Relaxed structures from a DFT study of these cases:
- C on O's site with added F near the interface of amorphous HfO2 on amorphous InGaZnO4
- C on O's site near the interface of amorphous HfO2 on amorphous InGaZnO4

They can include metastable forms and reference structures, such as a clean host or a free molecule. Learned potentials proposed many of the starting structures, and made any amorphous part.

A periodic cell (Ga20Hf40In20O160Zn20), relaxed in r2SCAN:
260
Lattice="11 0 0 0 11 0 0 0 26.3517" pbc="T T T"
O 10.494 5.165 0.041
O 5.954 8.273 0.075
O 5.497 10.901 0.544
O 4.375 5.19 0.577
O 3.285 8.066 0.586
Ga 0.873 4.09 0.746
In 9.129 2.352 1.003
Zn 5.349 1.825 1.149
O 10.643 7.68 1.23
O 7.423 5.553 1.398
O 7.827 9.307 1.53
In 4.731 9.388 1.714
In 9.909 9.694 1.673
Zn 5.862 4.414 1.809
Zn 6.954 7.474 1.763
O 0.991 10.063 1.752
O 0.826 2.622 1.946
Zn 7.322 0.248 2.038
In 2.103 0.991 2.057
O 6.919 2.581 2.148
In 3.448 6.353 2.131
O 1.482 5.237 2.151
O 9.243 0.731 2.487
O 3.994 1.946 2.557
O 9.438 3.704 2.632
Ga 0.479 6.769 2.591
O 5.125 7.655 2.741
Ga 8.635 5.324 2.837
O 3.304 10.279 2.922
O 1.96 7.658 3.138
O 4.805 5.064 3.292
O 6.022 10.747 3.411
Ga 1.675 9.477 3.543
O 10.086 6.23 3.611
O 7.566 6.578 3.66
Zn 8.164 2.461 3.79
In 0.551 3.635 3.796
O 10.146 9.286 3.818
Zn 4.06 3.397 3.859
O 1.229 0.394 4.029
Zn 4.358 0.582 3.974
In 10.159 0.354 4.525
In 5.646 6.79 4.587
O 2.364 3.094 4.715
In 8.987 7.766 4.738
O 10.303 2.476 4.984
Ga 6.845 10.316 4.991
O 7.982 3.832 5.146
O 8.132 0.724 5.158
O 7.098 8.571 5.195
O 0.793 5.139 5.424
O 3.604 6.393 5.373
O 1.884 9.207 5.427
O 3.906 0.685 5.832
O 4.8 3.6 5.779
In 1.866 0.409 6.117
In 2.771 4.609 6.113
Ga 6.541 4.129 6.232
Ga 2.908 7.876 6.172
Ga 9.532 3.646 6.283
O 6.407 5.932 6.324
O 10.804 4.983 6.495
O 10.878 10.778 6.49
O 6.191 10.989 6.607
O 9.63 7.774 6.737
O 4.613 8.476 6.703
Ga 7.747 1.069 7.026
Zn 4.687 2.075 6.976
Zn 0.302 8.778 6.962
Ga 4.619 10.216 7.295
O 6.654 2.624 7.448
O 9.21 2.27 7.564
Zn 5.556 7.025 7.616
O 1.795 7.499 7.577
O 8.605 4.835 7.733
O 2.869 10.511 7.847
Ga 8.932 6.602 7.937
O 2.743 4.322 8.201
O 8.454 10.875 8.288
In 10.544 0.775 8.391
Zn 1.694 2.648 8.641
O 7.296 7.357 8.679
Zn 2.539 6.274 8.8
O 4.295 2.327 8.913
O 0.329 9.631 8.886
O 4.61 6.037 9.033
O 5.455 10.2 9.023
In 8.073 3.342 9.12
In 7.399 9.366 9.197
Ga 4.535 4.156 9.421
Ga 2.141 9.849 9.388
Zn 5.634 1.08 9.585
O 10.009 6.886 9.565
O 6.423 4.446 10.046
O 3.343 8.581 10.042
Ga 10.531 8.603 10.169
O 10.019 1.279 10.392
O 7.183 1.855 10.362
In 6.207 6.53 10.517
O 2.099 0.217 10.595
O 1.58 2.902 10.66
O 2.158 5.956 10.659
O 9.199 4.02 10.768
O 8.934 9.368 10.768
Ga 4.666 9.662 10.918
Ga 9.552 5.784 10.978
O 6.262 8.636 11.065
O 4.982 0.428 11.344
In 3.357 1.721 11.305
O 4.316 3.643 11.301
O 0.939 8.438 11.323
In 8.45 0.58 11.469
Zn 0.572 1.01 11.464
Ga 1.519 4.505 11.529
Ga 2.697 7.533 11.559
Zn 6.468 3.227 11.75
O 8.054 6.515 11.754
O 4.486 6.561 11.981
O 10.922 5.247 12.27
O 3.739 9.093 12.552
O 10.836 10.53 12.63
In 8.215 8.61 12.663
In 9.584 3.435 12.775
Ga 4.181 4.92 12.792
O 7.931 2.214 12.949
O 2.441 4.114 13.144
Ga 0.649 8.943 13.094
O 0.198 2.236 13.227
Zn 5.244 8.005 13.221
O 7.823 10.631 13.201
O 2.96 1.144 13.323
O 5.962 4.409 13.324
O 1.798 7.063 13.304
O 10.122 7.91 13.584
Zn 7.364 5.847 13.765
O 6.937 7.689 13.933
O 9.174 4.999 14.138
Zn 3.37 10.378 14.056
Zn 10.592 0.431 14.208
Hf 10.89 6.213 14.223
Hf 1.944 2.487 14.349
O 1.694 9.219 14.649
O 4.083 5.687 14.667
Hf 7.673 1.087 14.767
Hf 2.888 7.345 15.037
O 4.561 8.478 15.061
O 6.057 2.383 15.306
Hf 5.319 4.267 15.466
O 9.298 0.288 15.577
O 0.999 0.777 15.552
O 8.926 2.703 15.58
O 1.423 6.043 15.62
O 3.528 2.929 15.746
O 6.329 10.924 15.809
O 0.919 3.247 15.921
O 6.967 5.387 15.872
O 3.601 10.879 15.963
O 10.055 6.211 16.168
Hf 8.89 4.567 16.335
Hf 5.753 9.109 16.528
Hf 4.855 1.286 16.592
O 7.455 8.182 16.637
Hf 1.329 10.043 16.646
Hf 10.453 1.775 16.834
O 10.867 8.533 16.913
O 2.435 8.042 16.952
Hf 2.221 3.409 17.446
Hf 0.726 6.774 17.413
O 5.145 4.34 17.452
O 10.302 3.815 17.626
O 4.989 7.509 17.718
O 10.709 10.867 17.741
Hf 8.98 8.8 17.788
Hf 6.528 6.172 18.015
O 7.923 4.588 18.125
O 6.164 1.553 18.159
O 3.684 2.153 18.24
O 2.398 10.303 18.27
O 9.115 1.77 18.373
O 1.201 1.988 18.356
O 2.018 5.207 18.355
O 5.131 9.986 18.359
O 7.986 10.326 18.45
O 8.046 7.294 18.905
Hf 3.544 8.548 18.904
O 10.573 6.179 19.004
Hf 5.524 3.277 19.224
Hf 9.352 3.59 19.403
O 1.649 7.773 19.422
Hf 6.34 0.069 19.646
Hf 9.702 0.268 19.579
Hf 2.642 0.844 19.605
O 5.727 5.488 19.653
O 9.995 8.945 19.707
O 7.273 3.043 20.226
Hf 1.223 5.664 20.237
O 0.651 0.122 20.44
O 4.836 1.327 20.394
O 0.342 3.949 20.541
Hf 9.277 6.941 20.499
O 3.083 9.968 20.542
O 4.216 7.637 20.574
O 9.794 2 20.743
O 4.249 3.813 20.701
O 8.06 0.079 20.821
O 8.872 5.015 20.845
Hf 0.834 9.095 20.896
O 2.36 1.991 21.284
O 5.99 9.771 21.361
Hf 4.583 5.752 21.456
O 0.146 7.015 21.468
Hf 0.445 2.218 21.825
O 2.473 5.84 21.802
O 8.04 7.711 21.882
Hf 7.649 3.8 22.096
Hf 4.219 2.347 22.246
O 6.392 5.378 22.182
Hf 4.146 9.273 22.236
O 10.185 9.439 22.297
Hf 7.871 9.709 22.306
O 2.079 8.629 22.47
O 4.175 0.237 22.85
O 6.282 2.472 22.953
O 4.919 7.467 23.109
O 4.155 4.253 23.152
O 0.587 0.769 23.303
O 8.937 2.674 23.296
Hf 1.516 6.859 23.336
O 0.589 3.336 23.51
O 8.432 5.119 23.518
Hf 7.131 6.732 23.553
O 8.648 0.023 23.79
O 7.136 8.767 23.988
O 3.244 2.097 24.142
O 10.867 6.016 24.068
Hf 10.473 10.22 24.142
O 6.287 0.111 24.493
Hf 7.52 1.746 24.508
Hf 9.981 4.14 24.495
O 2.871 6.254 24.698
O 3.817 9.392 24.659
O 0.688 8.389 24.774
Hf 4.369 0.448 24.905
O 5.788 5.797 24.891
Hf 1.323 1.793 24.982
Hf 4 4.108 25.141
Hf 4.457 7.43 25.222
O 8.303 6.813 25.334
O 0.47 0.046 25.691
O 5.297 2.51 25.662
O 8.189 3.41 25.68
Hf 10.192 7.16 25.696
O 9.386 9.237 25.707
Hf 7.325 9.766 25.778
O 10.679 2.641 25.884
O 2.188 3.575 25.919
Zn 7.347 5.129 25.892
In 1.903 9.51 26.223
O 2.798 0.612 26.313
O 8.027 0.754 26.349
